Simulation summary

We ran EAM (force field) on Ti2AlAg (P4/mmm) (remark: without LO-TO splitting) and found that its maximum zone-center phonon frequency (no LO-TO splitting) is 268 cm^-1.

When Ag3Ru (P-6m2) is calculated with WC (remark: doubtful), the total magnetic moment per atom is 0.15 μ_B/atom.

We ran AM05 on Zn3Pd2NiRh3Al3 (Imm2) (remark: doubtful: it includes the strain energy of another functional's geometry) and found that its ΔH_f is -0.71 eV atom⁻¹.

We ran TASK on Zn3CdTe4 (Pmm2) and found that its theoretical E_g is 2.32 eV.

We ran PET-MAD-S 1.6 (machine-learned potential) on WSe3 (Imma) and found that its highest Γ-point phonon frequency of the simulation cell is 309.7 cm^-1.

We ran optB88-vdW on Li3LaSb2 (P-3m1) and found that its atomic volume is 23.3 Å^3/atom.

We ran DFT (PBEsol) on LiNbO3-type TiZnO3 (R3c) (-3% [0001] uniaxial strain) and found that its atomic volume is 10.0 Å^3/atom.

We ran DFT (PBEsol) on Mn3Cd2SSe4 (R3m) (same cell size and shape as Cd2Zn3SSe4) and found that its mean density of states in a window of roughly ±0.2 eV centred on E_F is 0.260 states/eV per atom, its spin polarisation near the Fermi level is -55.51 % and its maximum site-projected spin moment is 4.257 μ_B.

We ran OFR2 on NbSr2O4 (I4/mmm) and found that its atomic volume is 14.4 Å^3/atom.

We ran DFT-LDA on AlZnIrTi (F-43m) (-1% [111] uniaxial strain) and found that its theoretical minimum vertical band gap is 0.863 eV.

When CdCaSe2 (R-3m) is calculated with DFT (PBEsol), the shear modulus (VRH average) is 27.61 GPa, the VRH-averaged elastic modulus E is 71.90 GPa, the C11 is 100.3 GPa, the C12 is 42.31 GPa and the C13 is 42.52 GPa.

When CuNi3Co2 (P4/mmm) is calculated with r2SCAN meta-GGA, the mean density of states in a window of roughly ±0.4 eV centred on E_F is 0.822 states/eV per atom, the spin polarisation near the Fermi level is -66.32 %, the highest Γ-point phonon frequency of the simulation cell is 290.1 cm^-1 and the maximum site-projected spin moment is 1.991 μ_B.

We ran SCAN on InCdTi10 (C2/m) and found that its mean density of states in a window of roughly ±0.4 eV centred on E_F is 1.241 states/eV per atom.

When L12 GaPt3 (Pm-3m) is calculated with DFT (PBEsol) (remark: without LO-TO splitting), the maximum zone-center phonon frequency (no LO-TO splitting) is 198 cm^-1.

When AgAuF6 (R-3) is calculated with r²SCAN+SOC, the atomic volume is 16.9 Å^3/atom.

We ran DFT (PBEsol) on Pt3HfB (Pm-3m) and found that its atomic volume is 15.0 Å^3/atom.

We ran MN15 on BiCa2Br (R-3m) (+1% [0001] uniaxial strain) and found that its theoretical minimum vertical band gap is 1.772 eV.

We ran r2SCAN meta-GGA on SiSn (Fmmm) and found that its atomic volume is 28.5 Å^3/atom.

When Zr5Te (C2/m) is calculated with rev-vdW-DF2 (remark: doubtful: it includes the strain energy of another functional's geometry), the ΔH_f is -0.23 eV atom⁻¹.

When KBrI2 (P6_3/mmc) is calculated with HSE06 hybrid DFT, the theoretical minimum vertical band gap is 2.576 eV.

We ran HSE06 hybrid DFT on Cd2Mg2STe3 (Pmm2) (remark: without LO-TO splitting) and found that its maximum zone-center phonon frequency (no LO-TO splitting) is 324 cm^-1.

When Ca5BaSi2O2 (Imm2) is calculated with r²SCAN0, the theoretical E_g is 1.15 eV.

We ran r2SCAN meta-GGA on AgPt4Ca (F-43m) and found that its electron-phonon resistivity at 300 K is 25.2 uOhm cm.

We ran HSE06 hybrid DFT on Ta2GeC (R3m) and found that its ΔH_f is -0.57 eV atom⁻¹.